Simulation summary

1T-niobium disulphide | r²SCAN+D4 | exfoliation energy 19.7 meV/Å² | exfoliation energy without the dispersion term 6.1 meV/Å²
rhombohedral vanadium tungsten oxide (V2W3O14) in R-3m, #166 | r²SCAN+rVV10 | calculated band gap 2.4 eV
triclinic lithium uranium molybdenum oxide (Li2UMo2O10) in P-1, #2, (100) surface plane, on: anion | r2SCAN meta-GGA | adsorption energy of H on an anion -0.21 eV
hexagonal aluminum molybdenum nitride (Al2Mo3N6) in P63/mcm, #193 | r2SCAN meta-GGA | density 6.66 g/cm³ | energy above competing phases -21 meV/atom | cohesive energy 5.77 eV/atom
rhombohedral yttrium hafnium phosphide (Y6Hf7P14) in R-3, #148, He_i defect | r2SCAN meta-GGA | change of the cell's net moment with one He atom added 0.00 μB
Mg6MnO8 in Cmcm | HSE06 hybrid DFT | net magnetic moment 0.0 μB/atom
La2IrTa3O12 in P-31m | r²SCANh | net magnetic moment 0.0 μB/atom
cubic intermetallic MnCu7 in Fm-3m, #225 | r2SCAN meta-GGA | elongation of the equilibrium shape 1 | flatness of the equilibrium shape 1 | share of the equilibrium shape on its main form of face 57 % | mean surface energy of the equilibrium shape 1.57 J/m² | formation energy of a 5 nm particle 0.164 eV per atom | sphericity of the equilibrium shape 0.94
trigonal cadmium zinc tin oxide (CdZn2Sn3O9) in P3c1, #158 | HSE06 hybrid DFT | calculated least direct gap 2.81 eV | calculated band gap with spin-orbit coupling 2.80 eV
rhombohedral Nb6Ni16Ge3As4(10-11) surface in R-3m, #166, spin polarization neglected | r2SCAN meta-GGA | surface energy 1.7 J/m2
orthorhombic yttrium bismuth oxide (Y2BiO2) in Amm2, #38 | r2SCAN meta-GGA | net magnetic moment 0.0 μB/atom
orthorhombic BaB4N5H in Pnma, #62 | r2SCAN meta-GGA | volume 13 Å³/atom
tetragonal europium platinum silicide (EuPt2Si2) in I4/mmm, #139, (102) surface plane | r2SCAN meta-GGA | surface energy 1.1 J/m2
tetragonal neodymium zirconium antimonide (NdZrSb) in I4/mmm, #139 | r2SCAN meta-GGA (remark: 4f moments left out) | net magnetic moment 0.1 μB/atom
hexagonal scandium nickel silicide (ScNi4Si) in P63/mmc, #194 | r2SCAN meta-GGA | formation energy -0.5 eV/atom
tetragonal beryllium gold hafnium telluride (BeAu2HfTe4) in P-42m, #111 | HSE06 hybrid DFT | net magnetic moment 0.0 μB/atom
monoclinic Ge2MoO7 in Cm, #8 | r2SCAN meta-GGA | density 3.55 g/cm³ | energy above competing phases 90 meV/atom | cohesive energy 5.16 eV/atom
tetragonal intermetallic CaCo2Pt2 in I4/mmm, #139 | r2SCAN meta-GGA | volume 17 Å³/atom
trigonal zirconium rhodium nitride (Zr2Rh2N) in P-3m1, #164, (01-11) surface plane | r2SCAN meta-GGA | work function 3.3 eV
hexagonal stannous oxide in P63mc, #186 | r2SCAN meta-GGA | density 5.15 g/cm³ | energy above competing phases 427 meV/atom | cohesive energy 4.03 eV/atom; vs experiment: SnO (P4/nmm): cohesive energy 837.1 kJ/mol (standard enthalpy of atomisation at 298 K); SnO (tetragonal, P4/nmm): density 6.45 g/cm³ (298 K)
tetragonal aluminum tungsten oxide (AlW2O6) in P42/mnm, #136, (110) surface plane | r2SCAN meta-GGA | work function 4.1 eV
defect zinc-blende Si3P4 | LAK | formation energy -0.1 eV/atom
SrRh2O4 in Pnma | r2SCAN meta-GGA | shear modulus 87 GPa | Young's modulus 227 GPa
cubic tantalum iridium aluminum antimonide (Ta3Ir4Al2Sb3) in P-43m, #215 | r²SCAN+rVV10 | calculated band gap 0.7 eV
Ca2HgO2(O2) in C2/m | HSE06 hybrid DFT | calculated band gap 3.3 eV
rhombohedral radium molybdenum oxide (Ra3Mo2O9) in R-3c, #167 | r²SCAN+U | volume 16 Å³/atom
Sr3SnI2 in C2/m | HSE06 hybrid DFT | calculated least direct gap 0.90 eV | calculated band gap with spin-orbit coupling 0.72 eV
orthorhombic niobium molybdenum boride (NbMo3B5) in Cmcm, #63 | r2SCAN meta-GGA | volume 10 Å³/atom
tetragonal TlBa6Lu2Ta3O18 in I4/m, #87 | r2SCAN meta-GGA | volume 15 Å³/atom
cubic intermetallic ScHfPt2 in Fm-3m, #225 | r2SCAN meta-GGA | density 14.15 g/cm³ | energy above competing phases 113 meV/atom | cohesive energy 6.60 eV/atom | states at Fermi level 0.75 per eV per atom
hexagonal intermetallic Rb12Na5MoBi6 in P-62m, #189 | r²SCAN+rVV10 (remark: the magnetic order is undecided) | largest atomic moment 3.69 μB | magnetisation 0.06 T | size of the spin polarisation at Fermi level 66 % | lead of parallel spins over the best other order -2 meV per magnetic atom
Zr30BeIn4CBi18 in P-31m | r2SCAN meta-GGA | volume 23 Å³/atom